| compound | symmetry | theory | bulk modulus [GPa] |
|---|---|---|---|
| Ga4Te2SeS | Pm | MACE-MPA-0+D3(BJ) (machine-learned potential) | 35 |